Calculated properties

Nb on Mo's site in Mo3Si (Pm-3n) (rich limits set by the pure elements or spontaneous vacancies, ignoring other compounds) was studied in PBEsol on r²SCAN geometries (remark: not checked against measurements), where its Nb impurity formation energy in the Mo-rich limit, referenced to bulk Nb equals -0.34 eV and its Nb impurity formation energy in the Si-rich limit, referenced to bulk Nb equals -0.83 eV.
An F atom (bonded to Mo, and to Zn of the surface; one of 3 alike) of intact adsorbed MoF6 on bare wurtzite ZnO(10-10) surface (surface concentration Γ = 0.75 nm⁻²) was studied in HSE06 ΔSCF on r²SCAN+rVV10 geometries (remark: not checked against measurements; at best metastable, as a reacted form is lower; a bond of the surface opens), where its E$_B$(F 1s) − E$_B$(F 1s, F bonded to Mo in MoF$_6$ gas) equals -3.35 eV.
the reaction Ru(chd)(CO)3* → Ru(CO)3* + chd* on Ru(10-15) precovered with 5.9 CO per nm² (1.69 nm² cell, chd: 1,3-cyclohexadiene) was studied in optB88-vdW//rev-vdW-DF2 (remark: the same calculation in rev-vdW-DF2 missed its lab check on clean surfaces' barriers; the barrier may be far too high, as the path may not begin at the reactant's lowest pose; any barrier to entering the layer is left out; DFT didn't follow the whole path), where its transition-state energy relative to the gas-phase reactant equals -2.39 eV.
Within G0W0@ωB97X-D3(BJ)//ωB97X-D3(BJ), gaseous SiMe3(NHtBu) (name: (tert-butylamino)trimethylsilane) is found to have a binding energy of occupied level 7, counted from the highest, with levels of like energy grouped of 13.9 eV, a binding energy of occupied level 8, counted from the highest, with levels of like energy grouped of 14.3 eV, a binding energy of occupied level 9, counted from the highest, with levels of like energy grouped of 14.9 eV, a binding energy of occupied level 10, counted from the highest, with levels of like energy grouped of 15.3 eV, a binding energy of occupied level 11, counted from the highest, with levels of like energy grouped of 16.0 eV and a binding energy of occupied level 12, counted from the highest, with levels of like energy grouped of 16.5 eV.
Within LAK with a full core hole on r²SCAN geometries, an O atom (neighbours Ga at 1.90 Å (which has 4 O), In at 2.18 Å (5 O), In at 2.27 Å (6 O), In at 2.27 Å (5 O)) in InGaZnO$_4$ (amorphous, quench rate = 3 K/ps) (pristine, quenched model 3, 1 eV broadening, energies calibrated against the measured ZnO peak) (remark: such values missed their lab check; a learned potential made the glass) is found to have a X-ray absorption onset E$_{onset}$ at the O K edge (0.25 Mb criterion) of 532.23 eV, an O K-edge XAS centroid (528–548 eV) of 538.47 eV, a photon energy of the 1st of 3 absorption maxima at the oxygen K edge of 533.9 eV, a position of the 2nd of 3 oxygen K-edge absorption peaks of 538.4 eV and an oxygen K-edge NEXAFS peak position (3rd peak out of 3) of 543.3 eV.
An F atom (bonded to 3 Ta of the surface) of reacted SiF4 (split into F3Si (on Ta) and F (on Ta)) on bare Ta(110) (coverage 0.81 per nm²) was studied in PBEsol ΔSCF on r²SCAN+rVV10 geometries (remark: its lab check passed, but had no case like this; other products may be lower), where its F 1s core-level binding energy relative to E$_F$ (calibrated against one experimental peak) equals 685.45 eV.
An O atom (bonded to 2 Ga and 2 Zn; 3.25 Å from the defect) at an O vacancy (charge +2; the missing O was bonded to 4 Zn; nearest metals Zn at 2.1 Å, Zn at 2.6 Å, Zn at 2.8 Å, Zn at 2.9 Å and Ga at 3.5 Å) in amorphous In-Ga-Zn oxide (In:Ga:Zn = 1:3:6) was studied in r²SCAN (remark: such values missed their lab check; a learned potential made the glass), where its ¹⁷O QCC (C_Q) equals 3.25 MHz and its quadrupolar asymmetry parameter η$_Q$ equals 0.71.
A surface Hf atom (bonded to 6 O, and to O of the adsorbate; 1.9 Å below the adsorbate-free surface's top heavy atom) beside the adsorbed product of the step O-H* + AlMe2(OiPr) → O-AlMe(OiPr)* + CH4 on hydroxylated monoclinic HfO$_2$(-111) slab carrying 2.3 terminal OH groups, 2.3 bridging OH groups and 2.3 H$_2$O molecules per square nanometer of surface (surface concentration Γ = 0.76 nm⁻²) was studied in r²SCAN+rVV10 (remark: the product may have lower forms), where its Hf-O bond length (min) equals 2.06 Å, its d$_{max}$(Hf–O) equals 2.22 Å and its d(Hf–O_ads) equals 2.29 Å.
Within r²SCAN with half a core hole, an O atom (neighbours Zn at 1.89 Å (which has 4 O), Zn at 1.92 Å (4 O), Zn at 1.96 Å (4 O), Zn at 2.04 Å (5 O); 3.36 Å from the defect) at an O vacancy (charge +2; the missing O was bonded to 4 Zn; nearest metals Zn at 1.7 Å, Zn at 2.1 Å, Zn at 2.9 Å, Zn at 2.9 Å and Zn at 3.0 Å) in a-In-Zn-O (cation ratio In:Zn = 1:5) (broadening = 1 eV, energy calibrated to expt. ZnO peak) (remark: not checked against measurements; a learned potential made the glass) is found to have an absolute height of the 1st of 2 peaks in the oxygen K-edge absorption spectrum of 1.10 Mb and an O K-edge XAS peak cross-section (peak 2 of 2) of 0.84 Mb.
the reaction H2O* → OH* + H* on Mo(110) precovered with 5.3 Cl per nm² (1.12 nm² cell) was studied in rev-vdW-DF2 (remark: this method missed its lab check on clean surfaces' barriers), where its barrier height from the adsorbed reactant to the transition state equals 0.75 eV, its reverse activation barrier from the separately adsorbed products equals 1.81 eV and its ΔΔE_TS (covered − clean, each vs. gas phase) equals 0.46 eV.
Within HSE, the $\mathrm{Ge_{Zr}}$–$\mathrm{Ge_{Zr}}$ center in m-zirconium dioxide (ground-state configuration in each charge state) (remark: not checked against measurements) is found to have a relaxation volume in charge state 0 of -5.3 Å^3, a strain derivative of the formation energy in charge state 0 under tensile biaxial strain in the (001) plane of 318 meV/% and a strain derivative of the defect formation energy under uniaxial tension along [100], charge state 0 of 64 meV/%.
Within HSE06 on r²SCAN geometries, Sn on Cd's site at the Te core of the 30° Shockley partial in CdTe (F-43m) (Burgers vector 1/6⟨112⟩, line along ⟨110⟩, glide plane (111), lowest core structure found, one defect per 18.5 Å of line) (remark: the same calculation in r2SCAN missed its lab check in Si) is found to have a defect–dislocation interaction energy at defect charge q = 0, with attraction counted as positive of 0.42 eV.
calcium- and titanium-codoped wurtzite AlN, with 8.33% and 8.33% of cation sites occupied, respectively ((0001) film, in-plane biaxial strain -1%, a single quasi-random Al$_{40}$Ca$_4$Ti$_4$N$_{48}$ configuration, best (lowest) unconstrained path found for reversing P in 48 f.u.) was studied in LDA (remark: not checked against measurements), where its energy barrier to polarisation reversal, ΔE$_b$ equals 86.6 meV per formula unit.
Vanadium at the Ga position in zinc blende gallium phosphide (ground-state configuration in each charge state) was studied in HSE (remark: not checked against measurements), where its Ω$_{rel}$ for q = -1 with E$_F$ at the valence-band maximum equals 3.7 Å^3, its Ω$_{rel}$ for q = -1 with E$_F$ at the conduction-band minimum equals 7.0 Å^3, its biaxial strain coefficient of the formation energy ((001) plane, tensile strain positive) in charge state -1, Fermi energy at the valence-band maximum equals -23 meV/%, its strain derivative of the defect formation energy for uniaxial stress along [110] (tensile strain positive), charge state -1, E$_F$ at the VBM, minimum over defect orientations equals -24 meV/% and its formation energy change per unit tensile strain under [110] uniaxial stress, highest value over orientations, q = -1, E$_F$ at the valence band maximum equals 1 meV/%.
A $\mathrm{Ge_{C}}$ center in niobium monocarbide (No. 225) (element-rich limits at μ$_i$ = μ$_i$(pure element) or where a vacancy formation energy reaches zero, other compounds neglected) was studied in r²SCAN (remark: not checked against measurements), where its Ge impurity formation energy in the Nb-rich limit, referenced to bulk Ge equals 3.66 eV and its Ge impurity formation energy in the C-rich limit, referenced to bulk Ge equals 3.73 eV.
Within HSE06-D3(BJ)//r²SCAN+rVV10, the etch step (*N)Si(OH)3 + H2O(g) → *NH + Si(OH)4(g) (H2O breaking the last Si-N back bond, with a neighbouring group of the surface as the proton's relay; once the site has reacted with 2 H2O) on β-Si$_3$N$_4$(0001) with NH$_2$ and NH coverages of 6.0 and 6.0 nm⁻² (1.50 nm² surface cell) (remark: not checked against measurements) is found to have an energy of adsorption before reaction (negative = favourable) of -0.59 eV, an E$_{rxn}$ (non-interacting products minus non-interacting reactants) of 0.01 eV, an energy of the adsorbed products relative to the separated reactants of -1.14 eV and an E$_{des}$ of the gaseous product of 1.15 eV.